First-principles data

[r2SCAN on HSE06 geometries] c-Si, complex of the vacancy and substitutional aluminum, charge 0, spin 1/2, about C2h symmetry, nucleus: Si with 4 Si at 2.35 to 2.36 Å, 3.96 Å from the atom with the most spin, mean of 4 alike (remark: sensitive to the k-mesh; the isotropic part lacks core polarization): ²⁹Si isotropic hyperfine coupling constant = -9.84 MHz, ²⁹Si dipolar hyperfine coupling T (A∥ = a_iso + 2T) = -3.01 MHz